First-principles data

| Formula | System | Method | Remark | Initial-state In 1s binding-energy shift (relative to its element's mean in the defect-free film) [eV] | Initial-state In 1s binding-energy shift (relative to the same atom without the defect) [eV] |
|---|---|---|---|---|---|
| In-Ga-O in the amorphous phase (In:Ga at. ratio 1:2) | In atom (bonded to 6 O; to 5 O without the defect; 3.99 Å from the defect) at an O vacancy holding one H (charge -1; as H on metal; the missing O was bonded to 3 In and 1 Ga; nearest metals Ga at 1.8 Å, In at 2.2 Å, In at 2.4 Å, In at 2.7 Å and Ga at 2.8 Å) | r2SCAN meta-GGA | not checked against measurements; a learned potential made the glass; metals trap two of the electrons, and in HSE06 such forms are almost never as stable as charge +1; includes a lasting rearrangement of the glass; without the cell's charged background, about 0.2 eV higher per unit of positive charge; with the core hole its sign may differ | 0.22 | 0.09 |
| In-Ga-Zn oxide (amorphous, 4:1:1 metal atomic ratio) | In atom (with a share of the trapped electrons; neighbours O at 2.08, 2.18 and 2.32 Å; H at 2.19 Å; nearest metal In at 2.90 Å; 1.64 Å from the defect) at an O vacancy holding one H (charge -1; as H on metal; the missing O was bonded to 4 In; nearest metals In at 1.6 Å, In at 2.0 Å, In at 2.3 Å, In at 2.7 Å and In at 3.8 Å) | r2SCAN meta-GGA | not checked against measurements; a learned potential made the glass; it may ionize in a larger cell; metals trap two of the electrons, and in HSE06 such forms are almost never as stable as charge +1; without the cell's charged background, about 0.2 eV higher per unit of positive charge; with the core hole its sign may differ | 0.42 | 0.56 |